DFT results

Formula  System  Functional  Remark  Ev relative to the top-surface vacuum level (maximum at k = 0.24 × ΓM from Γ) [eV]  Layer 1 character of the valence-band maximum (bottom layer = 1) [%]  Layer 2 character of the valence-band maximum (bottom layer = 1) [%]  Conduction band edge at M with respect to the vacuum level above the slab [eV]  CBM weight on layer 1 from the bottom [%]  CBM weight on layer 2 from the bottom [%]
a bilayer of GaSe-type GaInS2 (S-In-Ga-S from the bottom) on SnSe2 in AbC AccA stacking  sites lettered from the bottom, anions in capitals, strained to a common lattice  r2SCAN+rVV10  not checked against measurements  -5.863  100  0.00  -4.826  97  3